Calculated properties

With r2SCAN, we obtain for Ta3AlB8 (P6/mmm) a density of 10.09 g/cm³, an energy above competing phases of 87 meV/atom, a cohesive energy of 6.94 eV/atom and a states at Fermi level of 0.23 per eV per atom.

Calculations on tetragonal Be₂GeSiN₄ (I4̄, #82) with r2SCAN yield a density of 4.13 g/cm³, an energy above competing phases of 7 meV/atom and a cohesive energy of 5.47 eV/atom.

With r2SCAN, we obtain for tetragonal Hf₃Si₂ (P4/mbm, #127) a density of 10.96 g/cm³, an energy above competing phases of -22 meV/atom, a cohesive energy of 6.58 eV/atom and a states at Fermi level of 0.63 per eV per atom. In experiments on Hf3Si2 (P4/mbm), the density is 10.92 g/cm³ (U3Si2 type).

Calculations on monoclinic Na₃Fe(PO₄)₂ (C2/c, #15) with r²SCAN+U yield a density of 3.31 g/cm³ and an energy above competing phases of -15 meV/atom.

With r²SCAN+rVV10, we obtain for orthorhombic InGa₄As₅ (Imm2, #44) a density of 5.42 g/cm³, an energy above competing phases of 11 meV/atom and a cohesive energy of 3.42 eV/atom.

Calculations on tetragonal CoNi₆Al (P4/mmm, #123) with r2SCAN yield a density of 8.42 g/cm³, an energy above competing phases of 14 meV/atom, a cohesive energy of 4.73 eV/atom and a states at Fermi level of 0.68 per eV per atom.

With r²SCAN+rVV10, we obtain for scheelite-type silver pertechnetate a density of 5.69 g/cm³, an energy above competing phases of -166 meV/atom and a cohesive energy of 4.78 eV/atom.

With r2SCAN, we obtain for Zn4OSe3 (P-43m) a density of 5.47 g/cm³, an energy above competing phases of 123 meV/atom and a cohesive energy of 2.96 eV/atom.

Calculations on monoclinic KNbSe₃ (P2₁/c, #14) with r²SCAN+rVV10 yield a density of 4.31 g/cm³, an energy above competing phases of 37 meV/atom and a cohesive energy of 4.24 eV/atom.

Calculations on Ga4GeO7 (Pmn21) with r2SCAN yield a density of 4.46 g/cm³, an energy above competing phases of 142 meV/atom and a cohesive energy of 4.75 eV/atom.

Calculations on LiV4O10 (P1) with r²SCAN+U yield a density of 2.93 g/cm³ and an energy above competing phases of 50 meV/atom.

Calculations on monoclinic ZrV₂Te₄ (C2/m, #12) with r²SCAN+rVV10 yield a density of 6.41 g/cm³, an energy above competing phases of 35 meV/atom, a cohesive energy of 4.48 eV/atom and a states at Fermi level of 0.13 per eV per atom.

Calculations on monoclinic La₃Nb₈O₂₄ (C2/m, #12) with r2SCAN yield a density of 5.22 g/cm³, an energy above competing phases of 12 meV/atom, a cohesive energy of 6.90 eV/atom and a states at Fermi level of 0.08 per eV per atom.

With r²SCAN+rVV10, we obtain for CdBe4Te5 (I-4m2) a density of 5.31 g/cm³, an energy above competing phases of 34 meV/atom and a cohesive energy of 3.38 eV/atom.

Calculations on PtCuGa4 (P4/mmm) with r2SCAN yield a density of 8.93 g/cm³, an energy above competing phases of -2 meV/atom, a cohesive energy of 3.85 eV/atom and a states at Fermi level of 0.33 per eV per atom.

With r²SCAN+rVV10, we obtain for monoclinic CuMnInSe₃ (Cm, #8) a density of 5.35 g/cm³, an energy above competing phases of 24 meV/atom and a cohesive energy of 3.70 eV/atom.

Calculations on monoclinic Hf₃SnO₈ (P2, #3) with r2SCAN yield a density of 8.90 g/cm³, an energy above competing phases of 34 meV/atom and a cohesive energy of 7.04 eV/atom.

With r2SCAN, we obtain for monoclinic Nb₂O₂(S₂O₅)(SO₃)₂ (Pc, #7) a density of 3.22 g/cm³, an energy above competing phases of 78 meV/atom and a cohesive energy of 4.95 eV/atom.

With r2SCAN, we obtain for YS2 (P21/c) a density of 4.19 g/cm³, an energy above competing phases of 19 meV/atom and a cohesive energy of 5.32 eV/atom. Experimentally, YS2 (phase not stated) has a density of 4.35 g/cm³ (x-ray).

Calculations on hexagonal Zr₅Si₃C (P6₃/mcm, #193) with r2SCAN yield a density of 5.89 g/cm³, an energy above competing phases of 27 meV/atom, a cohesive energy of 6.49 eV/atom and a states at Fermi level of 0.57 per eV per atom.

With r²SCAN+rVV10, we obtain for AgInS2 (Pna21) a density of 4.91 g/cm³, an energy above competing phases of -9 meV/atom and a cohesive energy of 3.55 eV/atom. In the lab, AgInS2 (chalcopyrite, I-42d) shows a density of 4.97 g/cm³.

With r2SCAN, we obtain for tetragonal Nb₅Si₂As (I4/mcm, #140) a density of 7.62 g/cm³, an energy above competing phases of 3 meV/atom, a cohesive energy of 6.26 eV/atom and a states at Fermi level of 0.50 per eV per atom.

Calculations on tetragonal Ta₅Mn₃ (P4̄m2, #115) with r2SCAN yield a density of 13.53 g/cm³, an energy above competing phases of 146 meV/atom, a cohesive energy of 6.10 eV/atom and a states at Fermi level of 0.73 per eV per atom.

With r²SCAN+D4, we obtain for orthorhombic germanium monosulfide (Pnma, #62) a density of 4.09 g/cm³ and an energy above competing phases of 16 meV/atom. As measured, it has a density of 4.2 g/cm³ (orthorhombic, B16 type).